{"compound": "clean Cu(111)", "system": "reaction tBuCOOH → O2CtBu* + H* (by O-H scission; tBuCOOH = pivalic acid), 0.88 nm² cell", "method": "r²SCAN+rVV10", "O–H separation at the saddle point for the bond that breaks [Å]": 1.44, "lower bound on the imaginary frequency along the reaction coordinate at the transition state [cm⁻¹]": 1085, "zero-point correction to the TS energy referenced to the separated reactants [eV]": -0.23}
{"compound": "α-cristobalite SiO2(101) surface with 4.9 single silanol groups per nm²", "system": "C atom (in a molecule with no bond to the surface; bonded to H and 2 C; one of 3 alike) of intact adsorbed pyridine, coverage 0.61 per nm²", "method": "HSE06 ΔSCF on r²SCAN+rVV10 geometries", "remark": "its lab check passed, but had no case like this", "C 1s binding energy (referenced to the vacuum level of the adsorbate-free surface, calibrated to one measured line) [eV]": 290.82}
{"compound": "EtSH adsorbed on θ-TaN(0001), with a full layer of NH in the places of the next N", "system": "coverage 1.12 per nm², intact", "method": "r²SCAN+rVV10", "remark": "not checked against measurements; an idealized termination", "E_ads (negative for stable adsorption) [eV]": -0.43}
{"compound": "NbAs (niobium arsenide)", "space_group": "I41md", "system": "unsupported Ø 0.8 nm nanowire with [110] axial orientation, made, 14 atoms per repeat, as Nb7As7, in a competing spin state with moments of up to 0.09 μB that sum to 0.11 μB", "method": "r2SCAN", "remark": "partly reconstructed from the ideal cut", "E − E(nonmagnetic) per 14-atom cell [eV]": 0.00}